{"formula": "NbTaK2O6", "sg": "P4mm", "case": "+2% biaxial strain in the (001) plane, other dimensions held", "xc": "DFT (PBE)", "remark": "doubtful", "hole effective mass m_h* harmonically averaged over directions [m₀]": 1.587, "elastic strain energy [meV per atom]": 13.31}